Calculations on the neutral tantalum vacancy (V_Ta) (site 1 of 2) in triclinic Ta2WMoSe8 in P1 (24-atom cell, from the pure elements) with rVV10 yield a formation energy E_f of 3.98 eV.